According to transition-state theory on r2SCAN+rVV10 (no better than guessing on published processes), the initial uptake of isopropoxodimethylaluminium with no inhibitor on clean copper (111) versus OH-terminated amorphous Al2O3 (7.2 OH/nm²) (precursor supplied at 10 Pa) (remark: this method missed its lab check on sticking probabilities; first steps on ideal surfaces, not a film's selectivity; one patch of a glass that a learned potential made; the slab has a lower form; this approach missed its lab check on selectivity; uptake on Al2O3 may be too high; uptake on Cu(111) may be too high) has a log10 of the uptake rate ratio of Cu(111) to Al2O3 at 150 °C of 0.0, a log10 of the uptake rate ratio of Cu(111) to Al2O3 at 250 °C of 0.0 and a log10 of the uptake rate ratio of Cu(111) to Al2O3 at 350 °C of 0.0.